Q: What does scalar-relativistic CCSD(T) give for a free pair of neutral manganese and tungsten atoms (spin-polarized (unrestricted), lowest state found) (remark: unlike r2SCAN's)?
A: The net number of unpaired electrons at 0.7 Å is 1.

Q: What does scalar-relativistic PBE0 give for an isolated pair of neutral Rb and Pd atoms (lowest electronic state found, spin-unrestricted) (remark: unlike r2SCAN's)?
A: The net number of unpaired electrons at 0.4 Å is 3.

Q: What does scalar-relativistic r2SCAN give for an isolated pair of neutral Ca and Co atoms (lowest electronic state found, spin-unrestricted)?
A: The net number of unpaired electrons at 0.2 Å is 3, the net number of unpaired electrons at 0.25 Å is 1, the net number of unpaired electrons at 0.3 Å is 1, the net number of unpaired electrons at 0.35 Å is 1, the net number of unpaired electrons at 0.4 Å is 3 and the net number of unpaired electrons at 0.45 Å is 3.

Q: What does scalar-relativistic Hartree-Fock give for an isolated pair of neutral Pd and Sb atoms (lowest electronic state found, spin-unrestricted) (remark: unlike r2SCAN's)?
A: The net number of unpaired electrons at 0.35 Å is 5, the net number of unpaired electrons at 0.45 Å is 3, the net number of unpaired electrons at 1.8 Å is 3 and the net number of unpaired electrons at 2 Å is 3.

Task: estimate the scalar-relativistic r2SCAN result for a free pair of neutral aluminum and manganese atoms (spin-polarized (unrestricted), lowest state found).
Answer: net number of unpaired electrons at 1.1 Å 2, net number of unpaired electrons at 1.2 Å 4, net number of unpaired electrons at 1.3 Å 4, net number of unpaired electrons at 1.4 Å 4 and net number of unpaired electrons at 1.5 Å 4

Task: estimate the scalar-relativistic CCSD(T) result for a free pair of neutral cadmium and barium atoms (spin-polarized (unrestricted), lowest state found) (remark: unlike r2SCAN's).
Answer: net number of unpaired electrons at 2.8 Å 0.00 and net number of unpaired electrons at 3 Å 0.00

Q: What does scalar-relativistic MP2 give for a free pair of neutral barium and thallium atoms (spin-polarized (unrestricted), lowest state found) (remark: unlike r2SCAN's)?
A: The net number of unpaired electrons at 0.8 Å is 5 and the net number of unpaired electrons at 1 Å is 3.

Q: What does scalar-relativistic r2SCAN give for an isolated pair of neutral Al and Sb atoms (lowest electronic state found, spin-unrestricted) (remark: the basis may hold a barely bound electron too tightly)?
A: The net number of unpaired electrons at 0.4 Å is 2.